Crystal	Space group	Case	Theory	Remark	Result
Ge11Si	C2	-	r2SCAN meta-GGA	-	lattice parameter a 5.646 Å; cell length b 16.96 Å; unit-cell edge length c 5.651 Å
Cd$_4$Zn$_2$Se$_5$Te	P3m1	neutral Zn$_\text{Cd}$ defect (site 3 of 4), 36-atom supercell	HSE06 hybrid DFT	-	computed largest energy gap near the Fermi level 0.915 eV; computed HOMO-LUMO energy gap ΔE$_{HL}$ 0.915 eV
Ge4SSeTe2	No. 160	neutral interstitial oxygen atom (O_i), 32-atom supercell, referenced to the pure elements	MS1	doubtful: it includes the strain energy of another functional's geometry	energy of formation -0.52 eV
Hf$_3$Si	-	thin film exposing the (111) face, about 7 Å thick, with niobium in place of the outermost hafnium	DFT (PBEsol)	-	WF 4.62 eV